Computed values

Crystal; System; Method; Remark; Co 2p3/2 chemical shift referenced to the substrate's own Co 2p3/2 line [eV]; Initial-state term of ΔE_B(Co 2p3/2) relative to the substrate line [eV]; Final-state contribution to the Co 2p3/2 core-level shift relative to the substrate peak [eV]
adsorbate-free Co(0001); "surface Co atom (bonded to 9 Co, and to Co of the adsorbate; 0.1 Å below the adsorbate-free surface's top heavy atom; one of 2 alike) beside intact adsorbed CoCp2, coverage 1.19 per nm²"; r2SCAN ΔSCF on r2SCAN+rVV10 geometries; "its lab check passed, but had no case like this; partly dissociated, with a bond stretched by over 18%; at best metastable, as a reacted form is lower; about the mean of a spin-split line"; 0.09; 0.07; 0.02